Calculated properties

Crystal  Space group  System  Functional  Remark  Result  experimental value
W3MoS4Se4  Pmm2  neutral missing tungsten atom (site 1 of 3), 24-atom cell  HSE  -  M_tot per cell 0.000 μB; maximum site-projected spin moment 0.000 μB  -
B2NP  P3m1  -  MACE-MPA-0 (machine-learned potential)  -  E_f -0.29 eV atom⁻¹  -
Mn3Sn (0001)  P6_3/mmc  6.5 Å film  CHGNet 0.3.0 (machine-learned potential)  -  E_surf 1.17 J/m^2  -
Mg2Cd2HgS5  R3m  -  PET-MAD-S 1.6 (machine-learned potential)  -  E_f -1.04 eV atom⁻¹  -
Sb2Se3  Pnma  2D form, 1 layer  DFT-LDA  -  computed band-gap energy 0.80 eV  bulk Sb2Se3 (orthorhombic, Pnma): band gap = 1.2 eV (0 K, approximate)
TaSn3Se8  C2/m  2D form, 2 layers  rev-vdW-DF2  -  work function 5.76 eV  -
TaWMo (11-20)  P3m1  9.1 Å film  rev-vdW-DF2  -  average DOS within approximately ±0.2 eV of the Fermi level 0.726 states/eV per atom  -
GeSe2 (110)  I-42d  12.8 Å film  HSE  -  computed band-gap energy 2.38 eV  bulk GeSe2 (amorphous): optical gap = 2.18 eV (298 K, Tauc gap)
InAl2P3  P3m1  (11-20) surface, 4.0 Å film  HSEsol  -  computed band-gap energy 2.81 eV  -
TiCu2Al  P4mm  -  GGA-PBEsol  -  average DOS within approximately ±0.2 eV of the Fermi level 0.647 states/eV per atom; mean Fermi speed 3.597 10⁵ m/s  -
Th2Cu  I4/mcm  (101) surface, 11.1 Å film  r²SCAN  -  average distance from each atom to its closest neighbor 2.910 angstrom; film thickness t from the outermost nuclear positions 9.496 angstrom; closest atom–atom distance 2.764 angstrom  -
GdCoNi4  Cmmm  -  r²SCAN  doubtful: it includes the strain energy of another functional's geometry  energy of mixing ΔE_mix (reference states: GdCo5 and GdNi5, both in space group P6/mmm) 5.549 meV per atom  -
HfZrS3Se  P3m1  antimony on the selenium site (next to 3 Hf), 1 in 6  GGA-PBE  doubtful: the moment doesn't fit the electron count, so bands are partly filled on this k-mesh  M_tot per cell 0.638 μB; maximum site-projected spin moment 0.113 μB  -
ordered Sn0.75Ge0.25O  P2_1  2D form, 2 layers  rev-vdW-DF2  -  average distance from each atom to its closest neighbor 2.058 angstrom; out-of-plane distance between the outermost atoms 8.828 angstrom; mean interlayer d-spacing 5.972 angstrom  -
Mg5In2  C2/m  -  GGA-PBE  -  average distance from In to its 10 nearest neighbors 3.067 angstrom  -
ordered Si0.5Ge0.5  Cm  neutral missing germanium atom (site 1 of 5), 30-atom cell, Ge-rich  GGA-PBE  -  defect formation enthalpy ΔHf 2.86 eV  -
L12 ScPt3  Pm-3m  Li substituting for Pt, 8.33% Li  GGA-PBE  -  unit-cell parameter a 3.999 angstrom; mean distance between the dopant and its 12 nearest neighbours 2.814 angstrom; atomic volume change ΔΩ/Ω0 -0.403 %  -
cubic Laves phase MgZn2  -  neutral missing zinc atom, 24-atom cell  PW91  -  average DOS within approximately ±0.4 eV of the Fermi level 0.295 states/eV per atom  -
ordered InAs0.8Sb0.2 (100)  I-4m2  8.8 Å film  DFT-LDA  -  E_vac − E_CBM 4.16 eV  -
InBP2  -  film with its surfaces parallel to the (11-20) planes, about 7 Å thick (on the ordered crystal's own axes), with Sb for the outermost P  HSE06+D3(BJ)  -  computed minimum direct band gap 1.093 eV  -
ordered Sn0.5Ge0.5O2 (010)  Cmmm  10.0 Å film  r²SCAN  doubtful: it includes the strain energy of another functional's geometry  E_surf 1.34 J/m^2  -
NiCuAl3 (11-20)  P3m1  8.1 Å film  DFT-LDA  -  work function 4.85 eV  -
CrB-type YGe (010)  Cmcm  10.8 Å film  GGA-PBEsol  -  average DOS within approximately ±0.2 eV of the Fermi level 0.532 states/eV per atom  -
InAlPSb  P3m1  -  PET-OMat-S (machine-learned potential)  -  single-crystal elastic constant C44 19.27 GPa; Poisson's ratio (Voigt–Reuss–Hill average) 0.310; Vickers hardness (empirical model) 3.172 GPa; speed of sound (longitudinal, polycrystalline) 4.179 km/s; speed of sound (shear waves, polycrystal) 2.192 km/s; Debye temperature ΘD from the average sound velocity 240.4 K  -